First-principles data

1. VSi2 (P6222), stacking fault on (0001), with a shift of 1/6[2-1-10]: PBEsol on r2SCAN geometries (remark: the same calculation in r2SCAN missed its lab check) fault energy 330 mJ/m²